- rhombohedral TiTaMoB6 (R3m): r2SCAN meta-GGA net magnetization 0.00 μB/atom
- tetragonal CuAlI4 (I-4): r2SCAN+rVV10 net magnetization 0.00 μB/atom
- tetragonal Sc2MgZrSb4 (I4/mmm): r2SCAN meta-GGA net magnetization 0.00 μB/atom
- BPSe2S2 (C2): r2SCAN+rVV10 net magnetization 0.00 μB/atom